Computed values

crystal, symmetry, functional, density [g/cm³], mean distance to the nearest neighbour [Å], lattice constant a [Å], lattice constant c [Å], mean distance from the Fe site to its 4 nearest neighbours [Å]
HgBa2Ca2Fe3O8, P4/mmm, DFT (PBEsol), 6.190, 2.106, 3.798, 15.83, 1.899